DFT results

RPBE predicts that O diffusion along the Σ17 (410)[001] symmetric tilt grain boundary in fcc Cu (remark: the same calculation in r2SCAN missed its lab check) has an interstitial O migration energy along [001] of 0.33 eV and an interstitial O migration energy along [1-40] of 1.06 eV.
PBEsol predicts that O diffusion along the coincidence interface of Cu(001) with TiN(001) (13:9 surface unit cells, twist angle 33.7°, in-plane strain in TiN of 1.5% and 1.5%) (remark: the same calculation in r2SCAN missed its lab check; an idealized interface) has an interstitial O migration energy along [110] of 1.06 eV and an interstitial O migration energy along [-110] of 1.06 eV.
r2SCAN predicts that O interface diffusion at the Ru(0001) ∥ TiN(111) CSL interface (Ti termination) (16:13 surface unit cells, twist angle 13.9°, in-plane strain in TiN of 0.3% and 0.3%) (remark: this method missed its lab check; an idealized interface) has an interstitial O migration energy along [2-1-10] of 1.75 eV and an interstitial O migration energy along [01-10] of 1.75 eV.
PBEsol gives O diffusion along the Σ3 (111)[1-10] symmetric tilt grain boundary in fcc Ir (remark: the same calculation in r2SCAN missed its lab check) an interstitial O migration energy along [1-10] of 2.27 eV and an interstitial O migration energy along [11-2] of 2.27 eV.
r2SCAN gives O diffusion along the coincidence interface between Cu (111) and the Al-terminated (0001) face of α-Al2O3 (13:4 surface unit cells, twist angle 13.9°, in-plane strain in Al2O3 of -4.2% and -4.2%) (remark: this method missed its lab check; an idealized interface; the cell's two interfaces act on each other across the thin layer) an interstitial O migration energy along [-101] of 2.02 eV and an interstitial O migration energy along [1-21] of 2.02 eV.